Simulation summary

Task: estimate the ωB97M-V//ωB97X-D3(BJ) result for gaseous SiO (name: silicon monoxide) (remark: not checked against measurements; more diffuse functions might bind the anion more).
Answer: adiabatic electron affinity 0.00 eV and anion vertical detachment energy 0.05 eV

Q: What does r2SCAN-D4//ωB97X-D3(BJ) give for gaseous SiH3 (name: silyl radical) (remark: this method's mean absolute error is over its lab check's limit)?
A: The adiabatic electron affinity is 1.27 eV.

Task: estimate the ωB97M-V//ωB97X-D3(BJ) result for gaseous AlF2(C2H4) (name: (ethylene)difluoroaluminium) (remark: not checked against measurements).
Answer: adiabatic electron affinity 1.83 eV

Task: estimate the B2GP-PLYP-D3(BJ)//ωB97X-D3(BJ) result for gaseous Mo(NCMe) (name: (acetonitrile)molybdenum) (remark: not checked against measurements; a ground state's spin is unsure).
Answer: adiabatic electron affinity 0.59 eV and anion vertical detachment energy 0.66 eV

Q: What does PBE0-D3(BJ)//ωB97X-D3(BJ) give for gaseous AlMe(NMe2)2 (name: bis(dimethylamido)(methyl)aluminium) (remark: not checked against measurements; the ion is at best metastable)?
A: The adiabatic electron affinity is -0.12 eV and the anion vertical detachment energy is 0.72 eV.

Q: What does B2GP-PLYP-D3(BJ)//ωB97X-D3(BJ) give for gaseous Nb(O)H (name: hydridooxoniobium) (remark: not checked against measurements; a ground state's spin is unsure)?
A: The adiabatic electron affinity is 0.97 eV and the anion vertical detachment energy is 1.10 eV.

Task: estimate the ωB97M-V//ωB97X-D3(BJ) result for gaseous W(O)H2 (name: dihydridooxotungsten) (remark: not checked against measurements; a ground state's spin is unsure).
Answer: adiabatic electron affinity 1.32 eV and anion vertical detachment energy 1.37 eV

Q: What does ωB97M-V//ωB97X-D3(BJ) give for gaseous CH3CFCH3 (remark: not checked against measurements)?
A: The adiabatic electron affinity is 0.16 eV.

Task: estimate the PBE0-D3(BJ)//ωB97X-D3(BJ) result for gaseous MoF(NH2) (name: amidofluoromolybdenum) (remark: not checked against measurements; a ground state's spin is unsure).
Answer: adiabatic electron affinity 0.54 eV and anion vertical detachment energy 0.58 eV

Task: estimate the ωB97M-V//ωB97X-D3(BJ) result for gaseous Ru(EtCp)(dmpd) (name: (2,4-dimethylpentadienyl)(ethylcyclopentadienyl)ruthenium (DER)) (remark: not checked against measurements; the ion is at best metastable).
Answer: adiabatic electron affinity (the anion is rearranged) -0.53 eV and anion vertical detachment energy (the anion is rearranged) 1.10 eV

Q: What does B2GP-PLYP-D3(BJ)//ωB97X-D3(BJ) give for gaseous Ru(NMe2)2 (name: bis(dimethylamido)ruthenium) (remark: not checked against measurements; a ground state's spin is unsure)?
A: The adiabatic electron affinity is 0.85 eV and the anion vertical detachment energy is 1.24 eV.

Q: What does ωB97M-V//ωB97X-D3(BJ) give for gaseous Pt(CO)(PF3) (name: carbonyl(trifluorophosphine)platinum) (remark: not checked against measurements)?
A: The adiabatic electron affinity is 0.91 eV.

Q: What does ωB97M-V//ωB97X-D3(BJ) give for gaseous CF2C (remark: not checked against measurements)?
A: The adiabatic electron affinity is 2.24 eV.

Q: What does B2GP-PLYP-D3(BJ)//ωB97X-D3(BJ) give for gaseous BCl2(OiPr) (name: dichloro(isopropoxy)borane) (remark: not checked against measurements; the ion is at best metastable; a dipole-bound anion wouldn't show in this basis)?
A: The adiabatic electron affinity is -0.35 eV.

Task: estimate the ωB97M-V//ωB97X-D3(BJ) result for gaseous GeCl(NMe3) (name: chloro(trimethylamine)germanium) (remark: not checked against measurements).
Answer: adiabatic electron affinity (the anion is in loosely held pieces) 0.42 eV

Q: What does ωB97M-V//ωB97X-D3(BJ) give for gaseous CH3C(CH2)(CH3)SH (remark: not checked against measurements)?
A: The adiabatic electron affinity (the anion is in loosely held pieces) is 2.27 eV.

Task: estimate the ωB97M-V//ωB97X-D3(BJ) result for gaseous GeCpMe3 (name: (cyclopentadienyl)trimethylgermane) (remark: not checked against measurements; the ion is at best metastable).
Answer: adiabatic electron affinity (the anion is in loosely held pieces) -0.53 eV

Q: What does ωB97M-V//ωB97X-D3(BJ) give for gaseous BH(vinyl) (name: hydrido(vinyl)boron) (remark: not checked against measurements)?
A: The adiabatic electron affinity (the anion is rearranged) is 2.25 eV.

Q: What does PBE0-D3(BJ)//ωB97X-D3(BJ) give for gaseous Se(SiH3)2 (name: bis(silyl)selenium) (remark: not checked against measurements; the ion is at best metastable)?
A: The adiabatic electron affinity is 0.11 eV and the anion vertical detachment energy is 1.90 eV.

Task: estimate the ωB97M-V//ωB97X-D3(BJ) result for gaseous SiMe2(OAc) (name: (acetato)dimethylsilicon) (remark: not checked against measurements).
Answer: adiabatic electron affinity (the anion is rearranged) 1.29 eV

Task: estimate the ωB97M-V//ωB97X-D3(BJ) result for gaseous GeMe3Br (name: bromotrimethylgermane) (remark: not checked against measurements; the ion is at best metastable; a dipole-bound anion wouldn't show in this basis).
Answer: adiabatic electron affinity (the anion is in loosely held pieces) -0.15 eV

Task: estimate the PBE0-D3(BJ)//ωB97X-D3(BJ) result for gaseous SiH2=NH (name: silanimine) (remark: this method's mean absolute error is over its lab check's limit).
Answer: adiabatic electron affinity 0.55 eV

Q: What does B2GP-PLYP-D3(BJ)//ωB97X-D3(BJ) give for gaseous Ru(C6H6)(chd) (name: (benzene)(1,3-cyclohexadiene)ruthenium) (remark: not checked against measurements; more diffuse functions might bind the anion more; the ion is at best metastable)?
A: The adiabatic electron affinity is -0.76 eV and the anion vertical detachment energy is 0.04 eV.

Task: estimate the ωB97M-V//ωB97X-D3(BJ) result for gaseous Fe(C4H6)(CO) (name: (butadiene)(carbonyl)iron) (remark: not checked against measurements; the double hybrid and the other functionals disagree; spin-contaminated).
Answer: adiabatic electron affinity 0.77 eV

Task: estimate the ωB97M-V//ωB97X-D3(BJ) result for gaseous CF3O (name: trifluoromethoxy radical).
Answer: adiabatic electron affinity 4.44 eV

Task: estimate the CCSD(T)//ωB97X-D3(BJ) result for gaseous BiI (name: bismuth monoiodide) (remark: not checked against measurements; a ground state's spin is unsure).
Answer: adiabatic electron affinity 1.76 eV

Q: What does ωB97M-V//ωB97X-D3(BJ) give for gaseous BHFCl (name: chlorofluoroborane) (remark: not checked against measurements; the ion is at best metastable)?
A: The adiabatic electron affinity is -0.33 eV and the anion vertical detachment energy is 0.81 eV.

Task: estimate the ωB97M-V//ωB97X-D3(BJ) result for gaseous C7H5N2 (SMILES N#Cc1ccc([NH])cc1) (remark: not checked against measurements).
Answer: adiabatic electron affinity 2.45 eV

Q: What does CCSD(T)//ωB97X-D3(BJ) give for gaseous F2 (name: fluorine) (remark: not checked against measurements)?
A: The adiabatic electron affinity (the anion is much stretched) is 3.00 eV and the anion vertical detachment energy (the anion is much stretched) is 4.44 eV.

Q: What does ωB97M-V//ωB97X-D3(BJ) give for gaseous Ti(NMe2)3 (name: tris(dimethylamido)titanium) (remark: not checked against measurements; a ground state's spin is unsure)?
A: The adiabatic electron affinity is 0.04 eV and the anion vertical detachment energy is 0.51 eV.

Task: estimate the CCSD(T)//ωB97X-D3(BJ) result for gaseous BMe2(O2CH) (name: (formato)dimethylborane) (remark: not checked against measurements; the ion is at best metastable).
Answer: adiabatic electron affinity -0.18 eV and anion vertical detachment energy 1.07 eV

Task: estimate the PBE0-D3(BJ)//ωB97X-D3(BJ) result for gaseous ZnH(NMe2) (name: (dimethylamido)hydridozinc) (remark: not checked against measurements; the ion is at best metastable).
Answer: adiabatic electron affinity -0.15 eV and anion vertical detachment energy 0.72 eV